Calculated properties

When neutral Al on the In site (AlIn) (site 1 of 2) in rhombohedral Sc2In2AlN5 in R3m, No. 160 (40-atom supercell) is calculated with PBEsol, the average outward breathing displacement of the defect's nearest neighbours is -0.134 Å and the maximum host-atom displacement Δr_max is 0.140 Å.

We ran PBE on the (010) surface of brookite TiO2 in Pbca (13.9 Å film) and found that its E_vac − E_CBM is 5.46 eV. Measurements on TiO2 (rutile, P42/mnm) find an electron affinity of 4 eV (single crystal, vacuum-reduced n-type, derived using Au work function 4.9 eV, Au Schottky barrier height).